Simulation summary

According to r2SCAN ΔSCF on r2SCAN+rVV10 geometries, a C atom (bonded to 2 H and 2 C; C-C 1.51 to 1.53 Å) of intact adsorbed BuOH on dried amorphous SiO2, with strained, exposed Si and 1.4 free OH per nm² (coverage 0.69 per nm²) (remark: not checked against measurements; one small patch, and a learned potential made the glass; the surface is metastable, as it has a lower form) has a core-level C 1s binding-energy shift (relative to C bonded to 2 H and 2 C in gaseous BuOH, 1.51 and 1.52 Å from its heavy neighbours) of 1.00 eV, an initial-state part of the C 1s shift (relative to C bonded to 2 H and 2 C in gaseous BuOH, 1.51 and 1.52 Å from its heavy neighbours) of 1.70 eV and a final-state (screening) part of the C 1s shift (relative to C bonded to 2 H and 2 C in gaseous BuOH, 1.51 and 1.52 Å from its heavy neighbours) of -0.70 eV. At the HSE06 ΔSCF on r2SCAN+rVV10 geometries level, a C atom (in CH3O3S; bonded to 3 H and S) of the adsorbed product of the step OH* + MeSO3H → O3SMe* + H2O on hydroxylated monoclinic HfO2 (-111) facet with 2.3 terminal OH and 2.3 μ-OH groups per nm² (adsorption density 0.76 nm⁻²) (remark: not checked against measurements; the product may have lower forms) shows a C 1s binding energy shift with respect to C bound to 3 H and one S in gaseous methanesulfonic acid of -0.84 eV. According to RPBE ΔSCF on r2SCAN+rVV10 geometries, a C atom (in CH3Zn; bonded to 3 H and Zn) of reacted ZnMe2 (split into CH3Zn (on Ru) and CH3 (on Ru)) on Ru(0001) (clean surface) (adsorption density 0.99 nm⁻²) (remark: not checked against measurements; other products may be lower; a charge-transfer final state, so the main line may lie higher) has a core-level C 1s binding-energy shift (relative to C bonded to 3 H and Zn in gaseous ZnMe2, after adding the adsorbate-free surface's work function) of -1.74 eV. According to PBEsol ΔSCF on r2SCAN+rVV10 geometries, a C atom (in C14H17Ru; bonded to H, 2 C and Ru; one of 4 alike) of reacted Ru(EtCp)2 (split into C14H17Ru (on Ir) and H (on Ir)) on Ir(111) (clean surface) (adsorption density 0.98 nm⁻²) (remark: not checked against measurements; other products may be lower; a charge-transfer final state, so the main line may lie higher) has a shift in carbon 1s binding energy from that of carbon bonded to H, 2 C and Ru in gaseous bis(ethylcyclopentadienyl)ruthenium, 1.43, 1.43 and 2.18 Å from its non-hydrogen neighbors, once the adsorbate-free surface's work function is added of 0.26 eV. At the r2SCAN ΔSCF on r2SCAN+rVV10 geometries level, a C atom (in C3H7Cl2Si; bonded to 2 H, C and Si) of the adsorbed product of the step O-H* + Si(nPr)Cl3 → O-Si(nPr)Cl2* + HCl on hydroxylated α-Al2O3(0001), with 15.3 bridging OH per nm² (coverage 0.73 per nm²) (remark: not checked against measurements; the product may have lower forms) shows a core-level C 1s binding-energy shift (relative to C bonded to 2 H, C and Si in gaseous Si(nPr)Cl3) of -2.23 eV, an initial-state part of the C 1s shift (relative to C bonded to 2 H, C and Si in gaseous Si(nPr)Cl3) of -1.39 eV and a final-state (screening) part of the C 1s shift (relative to C bonded to 2 H, C and Si in gaseous Si(nPr)Cl3) of -0.84 eV. According to RPBE ΔSCF on r2SCAN+rVV10 geometries, a C atom (bonded to 2 H, C and I) of intact adsorbed EtI on Mo(110) (clean surface) (adsorption density 0.89 nm⁻²) (remark: not checked against measurements; at best metastable, as a reacted form is lower) has a core-level C 1s binding-energy shift (relative to C bonded to 2 H, C and I in gaseous EtI, after adding the adsorbate-free surface's work function) of -3.28 eV.